| Crystal | Space group | System | Functional | Remark | Result |
|---|---|---|---|---|---|
| Ta2WAl | No. 123 | - | DFT (PBEsol) | - | N(E) within ~0.4 eV of EF 0.580 states/eV per atom; Voigt–Reuss–Hill shear modulus 91.17 GPa; VRH Young's modulus 238.5 GPa; C11 289.8 GPa; C12 179.6 GPa; C13 153.5 GPa |
| CaCoAuSi2 | No. 119 | - | N12 | - | N(E) within ~0.4 eV of EF 0.599 states/eV per atom; spin polarization P close to the Fermi level -13.55 %; maximum local spin moment 0.820 μ_B |
| HfVSe2S2 | No. 156 | 4 + 4 superlattice | DFT-LDA | - | N(E) within ~0.4 eV of EF 0.547 states/eV per atom; spin polarization P close to the Fermi level 33.50 %; maximum local spin moment 1.082 μ_B |
| PtSiGe | No. 129 | 1 + 1 superlattice | DFT-LDA | - | N(E) within ~0.4 eV of EF 0.371 states/eV per atom |
| TaSi2 | No. 139 | - | BLYP | - | N(E) within ~0.4 eV of EF 0.293 states/eV per atom |
| Co4PtNi | No. 191 | - | r2SCAN-L | - | N(E) within ~0.4 eV of EF 0.977 states/eV per atom; spin polarization P close to the Fermi level -73.01 %; maximum local spin moment 1.817 μ_B |
| Ta2Nb2FePt | No. 67 | 1 + 1 superlattice | HSE06 hybrid DFT | - | N(E) within ~0.4 eV of EF 0.613 states/eV per atom |
| Pd3CuAgSb | No. 51 | 2 + 2 superlattice | r2SCAN+SOC | - | N(E) within ~0.4 eV of EF 0.398 states/eV per atom |
| CsKTl2Pb2 | No. 99 | - | r2SCAN meta-GGA | - | N(E) within ~0.4 eV of EF 0.364 states/eV per atom |
| ScIr2Ge | No. 139 | - | DFT (PBEsol) | - | N(E) within ~0.4 eV of EF 0.258 states/eV per atom; Voigt–Reuss–Hill shear modulus 78.71 GPa; VRH Young's modulus 210.6 GPa; C11 280.5 GPa; C12 219.1 GPa; C13 158.2 GPa |
| TaNbCo6 | No. 123 | 1 + 1 superlattice | DFT-LDA | - | N(E) within ~0.4 eV of EF 1.150 states/eV per atom |
| W3Sn | Pm-3n | - | HSE06 hybrid DFT | - | N(E) within ~0.4 eV of EF 0.404 states/eV per atom |
| 1T-NbS2 | - | - | HSE12s | - | N(E) within ~0.4 eV of EF 0.461 states/eV per atom |
| V2Ru2CoNiPt2 | No. 47 | 1 + 1 superlattice | TM | - | N(E) within ~0.4 eV of EF 0.892 states/eV per atom |
| Y2CuInC | No. 123 | - | PBEsol+U+SOC | - | N(E) within ~0.4 eV of EF 0.702 states/eV per atom |
| Pd2NiPtSi2 | No. 11 | 4 + 4 superlattice | AM05 | doubtful: the k-mesh, or the interpolation on it, may be too coarse | N(E) within ~0.4 eV of EF 0.226 states/eV per atom |
| Al | No. 63 | - | r2SCAN meta-GGA | - | N(E) within ~0.4 eV of EF 0.387 states/eV per atom |
| AuIn | No. 194 | - | HSE06 hybrid DFT | - | N(E) within ~0.4 eV of EF 0.371 states/eV per atom |
| BaPdAgBi2 | P4/nmm | - | r2SCAN meta-GGA | - | N(E) within ~0.4 eV of EF 0.366 states/eV per atom |
| phi-AgIn2 | I4/mcm | - | WC | - | N(E) within ~0.4 eV of EF 0.403 states/eV per atom |
| Ti3Ni | No. 223 | - | v2-sregTM | - | N(E) within ~0.4 eV of EF 1.308 states/eV per atom |
| Cd2OTe | No. 122 | - | TPSS | - | N(E) within ~0.4 eV of EF 0.210 states/eV per atom |
| CuGeAsTe | No. 160 | - | WC | - | N(E) within ~0.4 eV of EF 0.306 states/eV per atom |
| Ti4GaCuZn6 | P2/m | 1 + 1 superlattice | PBEsol+SOC | - | N(E) within ~0.4 eV of EF 0.754 states/eV per atom; maximum local spin moment 0.812 μ_B; maximum absolute local orbital moment 0.013 μ_B |